Gd-doped antipolar orthorhombic Pbca HfO2 with 12.5% Gd on the cation sites and 3.12% charge-compensating O vacancies on the O sites, ε_xx = ε_yy = 0% referred to the polar phase's (001) plane, this phase's own lowest-energy orientation, one SQS realization, Hf28Gd4O62 by r2SCAN+rVV10 (remark: not checked against measurements) → min(a_pc, b_pc, c_pc) 5.065 Å, middle pseudocubic lattice parameter 5.112 Å, largest pseudocubic lattice parameter 5.256 Å
wurtzite CdS (P63mc) with Cl on 1.39% of the S sites (2.8×10²⁰ cm⁻³), periodic array of neutral dopants, at the undoped r2SCAN+rVV10 lattice, no spin-orbit coupling by r²SCAN (remark: not checked against measurements) → E_F − E_C (rigid-band approximation, undoped host at the same electron concentration) 0.679 eV, DOS(E_F) of the pristine host under equivalent rigid-band electron doping 8.2e+20 per eV per cm³